DFT results

When BaGd2CoO5 in Immm is calculated with r2SCAN+U, the modulus of rigidity (G) is 65.2 GPa, the modulus of elasticity in tension is 169 GPa, the Poisson's ratio is 0.30, the density is 7.65 g/cm^3, the bulk modulus is 137 GPa and the AU is 0.76. We ran r2SCAN+rVV10 on manganese silicon telluride in P-31c and found that its modulus of rigidity (G) is 24.7 GPa, its modulus of elasticity in tension is 61.3 GPa, its Poisson's ratio is 0.24, its density is 5.44 g/cm^3, its bulk modulus is 38.1 GPa and its AU is 0.36. We ran DFT (r2SCAN) on Y4MgPt in F-43m and found that its modulus of rigidity (G) is 22.8 GPa, its modulus of elasticity in tension is 60.1 GPa, its Poisson's ratio is 0.32, its density is 5.73 g/cm^3, its bulk modulus is 55.8 GPa and its AU is 0.04. When ordered Sr0.2Ca0.8Te in I4/mmm is calculated with r2SCAN+rVV10, the modulus of rigidity (G) is 26.3 GPa, the modulus of elasticity in tension is 64.8 GPa, the Poisson's ratio is 0.23, the density is 4.45 g/cm^3, the bulk modulus is 40.3 GPa and the AU is 0.67. When Mn2Pt4Zn3 in C2/m is calculated with DFT (r2SCAN), the modulus of rigidity (G) is 57.4 GPa, the modulus of elasticity in tension is 155 GPa, the Poisson's ratio is 0.35, the density is 13.9 g/cm^3, the bulk modulus is 172 GPa and the AU is 0.87. We ran DFT (r2SCAN) on Co8Ge in I4/mmm and found that its modulus of rigidity (G) is 85.4 GPa, its modulus of elasticity in tension is 223 GPa, its Poisson's ratio is 0.31, its density is 9.00 g/cm^3, its bulk modulus is 191 GPa and its AU is 1.5. When C7H6HgI2N2 in P21/c is calculated with r2SCAN+rVV10, the modulus of rigidity (G) is 4.3 GPa, the modulus of elasticity in tension is 11.6 GPa, the Poisson's ratio is 0.34, the density is 3.61 g/cm^3, the bulk modulus is 11.9 GPa and the AU is 3.4. We ran DFT (r2SCAN) on Ca2La3Sb3O14 in R-3m and found that its modulus of rigidity (G) is 84.5 GPa, its modulus of elasticity in tension is 214 GPa, its Poisson's ratio is 0.27, its density is 5.90 g/cm^3, its bulk modulus is 153 GPa and its AU is 0.12. When CoNi2InN in P4/mmm is calculated with DFT (r2SCAN), the modulus of rigidity (G) is 69.2 GPa, the modulus of elasticity in tension is 186 GPa, the Poisson's ratio is 0.34, the density is 8.97 g/cm^3, the bulk modulus is 198 GPa and the AU is 0.19. When BaFe4O7 in P63/m is calculated with r2SCAN+U, the modulus of rigidity (G) is 55.9 GPa, the modulus of elasticity in tension is 147 GPa, the Poisson's ratio is 0.32, the density is 4.91 g/cm^3, the bulk modulus is 133 GPa and the AU is 0.08. We ran DFT (r2SCAN) on ordered Hf0.5Zr0.5Zn in Fm-3m and found that its modulus of rigidity (G) is 53.4 GPa, its modulus of elasticity in tension is 140 GPa, its Poisson's ratio is 0.31, its density is 9.24 g/cm^3, its bulk modulus is 120 GPa and its AU is 1.7. We ran r2SCAN+U+rVV10 on FrVOCl4 in C2 and found that its modulus of rigidity (G) is 5.8 GPa, its modulus of elasticity in tension is 15.2 GPa, its Poisson's ratio is 0.31, its density is 3.76 g/cm^3, its bulk modulus is 12.8 GPa and its AU is 4.3.